| Compound | Space group | System | Functional | Result |
|---|---|---|---|---|
| Y5InAl2 | Fmmm | neutral In vacancy, 32-atom cell | HSEsol | density of states within about 0.4 eV of the Fermi level 0.733 states/eV per atom |
| silver copper fluoride AgCuF6 | R-3, No. 148 | (11-20) slab, 5.2 Å slab | PBEsol | electron affinity 8.82 eV |
| CaZn2AlSn | F222 | - | MACE-MPA-0 (machine-learned potential) | volume 21.2 Å³/atom |
| Y3PdCu2 intermetallic | P4/mmm, No. 123 | (101) slab, 9.8 Å slab | PBEsol | work function 3.49 eV |